[r²SCAN+rVV10] CdSiTe4Tl2 in I-42m, temperature: 300: κ_L along the highest-κ direction at 300 K (r2SCAN, BTE) = 0.66 W/m·K, r2SCAN-BTE orientationally averaged lattice thermal conductivity at 300 K in the isotopically pure limit = 0.40 W/m·K, Γ_4ph/Γ_total of heat-carrying phonons at 300 K (r2SCAN, BTE) = 27.3 %, phonon mean free path at which the normalized cumulative κ_L reaches 0.5 (BTE with r2SCAN, T = 300 K) = 3.2 nm, lattice thermal conductivity along the a axis at 300 K from the Boltzmann transport equation with r2SCAN = 0.25 W/m·K, κ_ph(300 K) parallel to b from the Peierls–Boltzmann equation at the r²SCAN level = 0.25 W/m·K
[r²SCAN+rVV10] Ca3Hg2Se3 in P4/mmm, (001) slab: specific surface energy = 0.38 J/m²
[DFT (r2SCAN)] MoO22Sn2Sr2V4W in P1: ΔH_f = -2.48 eV per atom
[HSE06+D3] Ag2CdGeTe4 in I-4: V/N = 30.6 Å3/atom
[HSEsol] HgO3V in P-1: theoretical VBM–CBM gap = 2.95 eV
[DFT (r2SCAN)] ScWB4 in P2/m: V/N = 9.9 Å3/atom
[r²SCAN, from the Fermi surface] La5Ir3 in I-4: average plasma frequency ω_p = 0.92 eV
[r²SCAN0] Ca9Hg11O20 in P-1: magnetic moment = 0.00 μ_B/atom
[r²SCAN+rVV10] AlS3Y in Pnma: magnetic moment = 0.00 μ_B/atom
[DFT (r2SCAN)] Ba2LaGaTe3Se2 in Ima2: bulk modulus = 35 GPa
[DFT (r2SCAN)] ordered Cd0.5Zn0.5Se in P-4m2: V/N = 25.6 Å3/atom
[DFT (r2SCAN)] CaO3Te in Pnma: theoretical VBM–CBM gap = 3.90 eV
[r²SCAN, of the electrons alone, at long wavelengths] O12Sc6W in R-3: linear birefringence = 0.053, real part of the refractive index = 2.226
[DFT (r2SCAN)] Co4IrRh in P4/mmm: V/N = 12.3 Å3/atom
[DFT (r2SCAN)] LuCuAsO in P4/nmm: ρ = 8.69 g/cm3, signed distance to the hull of all other phases (positive above) = 49 meV per atom, crystal binding energy relative to isolated atoms = 5.33 eV per atom, total DOS at the Fermi energy = 0.35 per eV per atom
[r²SCAN+rVV10] Be3F6Hg in Cm, spin polarisation off: V/N = 17.0 Å3/atom